As measured, unstrained GaN (wurtzite, P63mc) has an electron mass of 0.2 m_e (300 K). We ran DFT-PBE on rock-salt GaN (Fm-3m) (-0.8% uniaxial strain along [111]) and found that its electron effective mass m* is 0.22 m₀.
We ran DFT-PBE on La2YAl3O9 (P4/mmm) (-0.75% biaxial strain in the (001) plane) and found that its electron effective mass m* is 0.53 m₀.
We ran PBE+D3(BJ) on WMoS2Se2 (Pm) (-1.5% biaxial strain in the (001) plane, other dimensions held) (remark: doubtful) and found that its electron effective mass m* is 0.53 m₀.
When Ga$_2$AlBP$_4$ (Cm) is calculated with DFT-r2SCAN, the electron effective mass m* is 0.43 m₀.
When Ba$_3$ZrHf$_2$O$_9$ (P4/mmm) (-3% uniaxial strain parallel to [001]) is calculated with DFT (LDA), the electron effective mass m* is 0.48 m₀.
We ran PBE+D3(BJ) on InGa7Se8 (P3m1) and found that its electron effective mass m* is 0.10 m₀.
We ran DFT (LDA) on Al$_5$P$_2$As$_2$Sb (R3m) and found that its electron effective mass m* is 0.33 m₀.
When Cd2HgZnTe4 (P3m1) (P3m1 order with 30% unlike pairs) is calculated with DFT-r2SCAN, the electron effective mass m* is 0.06 m₀.
We ran PBE+D3(BJ) on NaAuF$_4$ (I4/mcm) (remark: doubtful) and found that its electron effective mass m* is 2.48 m₀.
We ran GLLB-SC on a 2D sheet of Bi$_2$S$_3$ (+2% in-plane biaxial strain) and found that its electron effective mass m* is 0.19 m₀.
We ran DFT-PBE on ZrGeSi$_2$N$_4$O$_2$ (P1) (remark: doubtful) and found that its electron effective mass m* is 0.99 m₀.
When Cd2ZnTe3 (I-4m2) (-3% uniaxial strain along [001]) is calculated with DFT (LDA), the electron effective mass m* is 0.06 m₀.